Computed values

* PtMg5 (P-62m, No. 189): r2SCAN average QTAIM atomic volume of Mg 8.1 Å3, average QTAIM atomic volume of Pt 54.0 Å3
* Fe2(NH3)10OCl4·8NH3 (P-1): r2SCAN+U+rVV10 total magnetic moment per atom 0.00 μB/atom